Simulation summary

1. non-crystalline InGaZnO$_4$ formed by cooling at 3 kelvin per picosecond, O atom (bonded to 3 In; 3.21 Å from the defect) at interstitial H (charge -1; as H on metal; nearest metals Zn at 1.7 Å, Zn at 1.9 Å, In at 2.2 Å, Ga at 2.7 Å and Ga at 3.1 Å): LAK on r2SCAN geometries (remark: such values missed their lab check; a learned potential made the glass; usually not the lowest form at this charge; includes a lasting rearrangement of the glass) ¹⁷O C_Q 4.00 MHz